With rev-vdW-DF2, we obtain for a nanosheet of CuCrTe2 (P-4m2) (1 monolayer) a formation energy of 0.12 eV/atom.